DFT results

Neutral v_P in Al₃PAs₂ (Cc, monoclinic) (36-atom cell, from the pure elements) was studied in PBEsol, where its E_form equals 4.06 eV.